Computed values

manganese(III) fluoride [C2/c, no. 15]
functional: spin-polarised G0W0 from HSE06
height of the lowest empty d state above the conduction band bottom from one-shot GW on top of HSE06: 0.00 eV